* sodium tetrathiotantalate (I$\bar{4}$2m, no. 121), Ta-site Nb, sublattice concentration 1/5: DD-RSH-CAM calculated widest gap near the Fermi level 5.061 eV, calculated gap between filled and empty levels 5.061 eV
* Ba$_5$Ca (Amm2, no. 38): BEEF-vdW density of states within about 0.2 eV of the Fermi level 1.601 states/eV per atom
* (1 0 0) Mo$_3$CoNi$_2$Si$_3$ surface (Imm2, no. 44), film thickness 5.5 Å: HSE06 density of states within about 0.2 eV of the Fermi level 0.561 states/eV per atom
* (1 0 0) ZrAuAl$_2$ surface (Cmcm, no. 63), film thickness 10.2 Å: HISS work function 4.5 eV
* Y$_3$Ni$_7$Ge$_4$ (C2/m, no. 12): HISS density of states within about 0.4 eV of the Fermi level 0.422 states/eV per atom
* Zn$_3$Se$_2$Te (Imm2, no. 44), Se-site Sb, sublattice concentration 1/10: r²SCAN+D4+SOC (remark: doubtful: it includes the strain energy of another functional's geometry) substitution energy 2.5 eV
* distorted-rutile niobium dioxide (I4$_1$/a, no. 88), neutral Nb monovacancy (site 2 of 2), 48-site supercell, μ_Nb at the Nb-rich limit: vdW-DF-cx (remark: doubtful: it includes the strain energy of another functional's geometry) defect formation energy 3.2 eV
* Sr$_2$MgAu$_4$Si$_3$ (P$\bar{4}$m2, no. 115): HSE06 density of states within about 0.4 eV of the Fermi level 0.317 states/eV per atom
* Pt2PdNi3 (P3m1), (11-20) surface, 8.0 Å film: PBEsol surface energy 2.3 J/m2
* fluorite protactinium dioxide: PBEsol density of states within about 0.2 eV of the Fermi level 0.926 states/eV per atom, mean Fermi velocity 1.960 10⁵ m/s
* (1 0 0) ThOsSi$_3$ surface (I4mm, no. 107), film thickness 6.3 Å: r2SCAN work function 4.1 eV
* Fe$_3$PtNi$_4$ (Pmmm, no. 47), neutral Ni monovacancy, 32 atoms per supercell: r2SCAN density of states within about 0.4 eV of the Fermi level 0.716 states/eV per atom, spin polarisation near the Fermi level -57.88 %, net spin moment of the cell 48.23 μB, largest spin moment on one atom 3.236 μB
* RuRb2Cl5Br (No. 107), (100) surface, 14.1 Å thick film: HSE06 ionization energy 7.1 eV
* In2GaP3 (P21), Pb substituting for In (site 2 of 2), 1 in 8: r2SCAN substitution energy 1.7 eV
* V$_3$Mo$_3$B$_4$ (C2, no. 5): HSE06 density of states within about 0.4 eV of the Fermi level 0.323 states/eV per atom
* MgCuAgI$_4$ (I$\bar{4}$, no. 82): HSE06 elastic Debye temperature 122.0 K
* full-Heusler Co$_2$MnGa, Mn-site Ni, sublattice concentration 1/8: r2SCAN density of states within about 0.4 eV of the Fermi level 0.720 states/eV per atom, spin polarisation near the Fermi level 5.85 %, net spin moment of the cell 33.54 μB, largest spin moment on one atom 2.869 μB
* Ga4AlBN4Sb2 (Cm): HSE06 calculated band gap 0.0 eV
* (1 1 0) Pb$_2$Sn$_4$S$_3$Se$_3$ surface (P2/m, no. 10), film thickness 3.6 Å: HSEsol calculated smallest direct gap 1.013 eV
* AgAlGeS$_4$ (I$\bar{4}$, no. 82), neutral Ge monovacancy, 35 atoms per supercell: HISS+SOC calculated widest gap near the Fermi level 3.602 eV, calculated gap between filled and empty levels 3.602 eV
* CsRbF$_4$ (Cmmm, no. 65): r²SCAN+SOC density of states within about 0.4 eV of the Fermi level 0.689 states/eV per atom, energy of mixing from CsF2 and RbF2 in the I4/mmm structure 8.151 meV/atom
* LaCoO3 (R-3c): HSE06 calculated band gap 2.6 eV; vs measured: band gap 0.3 eV
* Co2NiAl (R3m), (11-20) surface, 3.8 Å film: r2SCAN (remark: doubtful) surface energy 2.1 J/m2
* (1 0 0) Pt$_7$Ga$_2$Sn surface (I4/mmm, no. 139), film thickness 4.0 Å: PBEsol surface energy 1.7 J/m2